compound & case & theory & remark & result \\
\hline
amorphous HfO$_{2}$ at 6.7 OH per nm² with surface O-MoO$_{2}$Br* formed via O-H* + MoO$_{2}$Br$_{2}$ → O-MoO$_{2}$Br* + HBr & reaction MoO2Br* + H2 → MoHO2* + HBr, surface cell area 1.19 nm², p = 10 Pa & transition-state theory on ωB97M-V//r2SCAN+rVV10 & not checked against measurements; one patch of a glass that a learned potential made & Arrhenius activation energy referenced to the adsorbed state at 250 °C 1.42 eV; log10(k/s⁻¹) from the adsorbed state at 250 °C -3.5; common logarithm of the rate coefficient for the reverse process (per second) at 250 °C 11.6; log10 of the probability of reaction per gas-surface collision at 250 °C -16.0 \\
bare TiN(100) & reaction MoCl5 → MoCl4* + Cl* at a full inhibitor layer of butanoic acid (bound by nPrCOOH → C4H7O2* + ½ H2; 5.6 per nm²), 1.78 nm² cell, gas at 10 Pa & transition-state theory on optB88-vdW//r2SCAN+rVV10 & not checked against measurements; an unconfirmed saddle; each molecule is taken to wait as the bound ion; the adsorbed precursor is ionized, so this holds only at about one per cell; with estimated vibrations & Arrhenius activation energy referenced to the adsorbed state at 400 °C 2.28 eV; log10(k/s⁻¹) from the adsorbed state at 400 °C -6.3; log10 of the forward rate per site in s⁻¹ at 400 °C, ignoring the reverse reaction -8.1 \\
bare W(110) & reaction Ru(tmm)(CO)3 → C7H5O3Ru* + H* (by C-H scission; Ru(tmm)(CO)3 = tricarbonyl(trimethylenemethane)ruthenium) at a full inhibitor layer of ethanol (bound by EtOH → C2H5O* + ½ H2; 6.7 per nm²), 1.48 nm² cell, gas at 10 Pa & transition-state theory on optB88-vdW//r2SCAN+rVV10 & not checked against measurements; from a constrained structure, not a true saddle; the inhibitors move aside, over an unknown barrier; the top may be a constrained point on the way into the layer; with estimated vibrations & Arrhenius activation energy referenced to the adsorbed state at 250 °C 2.78 eV; log10(k/s⁻¹) from the adsorbed state at 250 °C -16.5; common logarithm of the rate coefficient for the reverse process (per second) at 250 °C 4.3; log10 of the probability of reaction per gas-surface collision at 250 °C -30.1 \\
clean copper (111) surface & reaction Ru(chd)(CO)3 → Ru(CO)3* + chd* (Ru(chd)(CO)3 = tricarbonyl(1,3-cyclohexadiene)ruthenium) at a full inhibitor layer of aniline (bound by aniline → C6H6N* + ½ H2; 5.4 per nm²), surface cell area 1.48 nm², p = 10 Pa & transition-state theory on r2SCAN+rVV10 & not checked against measurements; a surface atom is drawn up, over an unknown barrier; from a constrained structure, not a true saddle; with estimated vibrations & Arrhenius activation energy referenced to the adsorbed state at 250 °C 3.44 eV; log10(A / s⁻¹) for the reaction from the adsorbed state at 250 °C 14.1; log10(k/s⁻¹) from the adsorbed state at 250 °C -19.1; log10 of the probability of reaction per gas-surface collision at 250 °C -33.8 \\
clean platinum (111) surface & reaction [C4H9O3P]H* + MoO2Cl2 → [C4H9O3P]MoO2Cl* + HCl at a full inhibitor layer of butylphosphonic acid (bound by BuPO3H2 → PC4H10O3* + ½ H2; 4.8 per nm²), surface cell area 1.67 nm², p = 10 Pa & transition-state theory on r2SCAN+rVV10 & not checked against measurements; with estimated vibrations & Arrhenius activation energy referenced to the adsorbed state at 400 °C 0.95 eV; log10(A / s⁻¹) for the reaction from the adsorbed state at 400 °C 13.2; log10(k/s⁻¹) from the adsorbed state at 400 °C 6.1; log10 of the probability of reaction per gas-surface collision at 400 °C -6.0 \\
OH-terminated α-cristobalite SiO$_{2}$(101) (single silanols, 4.9 OH/nm²) & reaction O-H* + Mo(PhEt)2 → O-Mo(PhEt)(PhEt·H)* (Mo(PhEt)2 = bis(ethylbenzene)molybdenum), surface cell area 1.63 nm², p = 10 Pa & transition-state theory on HSE06-D3(BJ)//r2SCAN+rVV10 & r2SCAN+rVV10 missed its lab check on sticking probabilities; a lower path may exist & Arrhenius activation energy referenced to the adsorbed state at 250 °C 1.51 eV; log10(k/s⁻¹) from the adsorbed state at 250 °C -2.8; common logarithm of the rate coefficient for the reverse process (per second) at 250 °C 4.6; log10 of the forward rate per site in s⁻¹ at 250 °C, ignoring the reverse reaction -7.1 \\
clean ruthenium (10$\bar{1}$0) surface & reaction HfCl4 → HfCl3* + Cl* at a full inhibitor layer of aniline (bound by aniline → C6H6N* + ½ H2; 3.3 per nm²), less one molecule per cell,, surface cell area 0.92 nm², p = 10 Pa & transition-state theory on rev-vdW-DF2//r2SCAN+rVV10 & not checked against measurements; its electronic state is in doubt; r2SCAN+rVV10's magnetism here may be an artefact; with estimated vibrations & Arrhenius activation energy referenced to the adsorbed state at 250 °C 0.46 eV; log10(k/s⁻¹) from the adsorbed state at 250 °C 8.7; common logarithm of the rate coefficient for the reverse process (per second) at 250 °C 4.6; log10 of the forward rate per site in s⁻¹ at 250 °C, ignoring the reverse reaction 4.1 \\
hydroxylated m-ZrO$_{2}$($\bar{1}$11) surface (4.5 bridging OH/nm²) & reaction O-H* + Ru(C6H6)(chd) → O-Ru(C6H6)(chd·H)* (Ru(C6H6)(chd) = (benzene)(1,3-cyclohexadiene)ruthenium), surface cell area 1.33 nm², p = 10 Pa & transition-state theory on ωB97M-V//r2SCAN+rVV10 & r2SCAN+rVV10 missed its lab check on sticking probabilities; a lower path may exist; the saddle may be that of another motion; with estimated vibrations & Arrhenius activation energy referenced to the adsorbed state at 250 °C 1.22 eV; log10(k/s⁻¹) from the adsorbed state at 250 °C 0.3; common logarithm of the rate coefficient for the reverse process (per second) at 250 °C 10.9; log10 of the forward rate per site in s⁻¹ at 250 °C, ignoring the reverse reaction -4.1 \\
amorphous MoO3 with 4.1 OH per nm² (a model of molybdenum's native oxide), carrying the product of Mo(MeCp)(CO)2(NO) → Mo(MeCp)(CO)(NO)* + CO & reaction Mo(MeCp)(CO)(NO)* + H2 → MoH(CO)(NO)* + MeCpH, surface cell area 1.46 nm², p = 10 Pa & transition-state theory on HSE06-D3(BJ)//r2SCAN+rVV10 & not checked against measurements; a higher saddle may lie on the way; a lower path may exist; a spin crossing wasn't calculated; its electronic state is in doubt; one patch of a glass that a learned potential made; the precursor's own reaction is doubtful & Arrhenius activation energy referenced to the adsorbed state at 250 °C 1.53 eV; log10(k/s⁻¹) from the adsorbed state at 250 °C -3.2; common logarithm of the rate coefficient for the reverse process (per second) at 250 °C 1.9; log10 of the probability of reaction per gas-surface collision at 250 °C -16.1 \\
amorphous Si3N4 with 4.3 NH2 and 4.3 NH per nm² & reaction N-H* + Hf(NMe2)4 → N-Hf(NMe2)3* + HNMe2 (Hf(NMe2)4 = tetrakis(dimethylamido)hafnium) at a full inhibitor layer of phenol (bound by phenol → C6H5O* + H*; 1.7 per nm²), 1.16 nm² cell, gas at 10 Pa & transition-state theory on r2SCAN+rVV10 & not checked against measurements; its edge-sharing tetrahedra may be unusually reactive; one patch of a glass that a learned potential made; the slab has a lower form; with estimated vibrations & Arrhenius activation energy referenced to the adsorbed state at 250 °C 0.76 eV; log10(A / s⁻¹) for the reaction from the adsorbed state at 250 °C 10.5; log10(k/s⁻¹) from the adsorbed state at 250 °C 3.2; common logarithm of the rate coefficient for the reverse process (per second) at 250 °C 10.7; log10 of the probability of reaction per gas-surface collision at 250 °C -6.1 \\
OH-terminated amorphous Ta$_{2}$O$_{5}$ (4.7 OH nm⁻²) & reaction O-H* + MoCl5 → O-MoCl4* + HCl at a full inhibitor layer of trimethoxy(propyl)silane (bound by Si(nPr)(OMe)3 + H* → SiC5H13O2* + CH4O; 1.6 per nm²), surface cell area 1.27 nm², p = 10 Pa & transition-state theory on HSE06-D3(BJ)//r2SCAN+rVV10 & not checked against measurements; one patch of a glass that a learned potential made; the slab has a lower form; with estimated vibrations & Arrhenius activation energy referenced to the adsorbed state at 400 °C 1.31 eV; log10(k/s⁻¹) from the adsorbed state at 400 °C 3.4; log10 of the probability of reaction per gas-surface collision at 400 °C -4.7 \\
amorphous WO3 with 4.1 OH per nm² (a model of tungsten's native oxide), carrying the product of O-H* + Ru(EtCp)(NC4H4) → O-Ru(EtCp)* + pyrrole & reaction Ru(EtCp)* + H2 → RuH(EtCp)* + H* (with that H on an atom that held the fragment), surface cell area 1.46 nm², p = 10 Pa & transition-state theory on rev-vdW-DF2//r2SCAN+rVV10 & not checked against measurements; includes a rearrangement of the surface; one patch of a glass that a learned potential made; the reference surface relaxed to a lower form & Arrhenius activation energy referenced to the adsorbed state at 250 °C 1.24 eV; log10(k/s⁻¹) from the adsorbed state at 250 °C 1.1; log10 of the forward rate per site in s⁻¹ at 250 °C, ignoring the reverse reaction -5.9 \\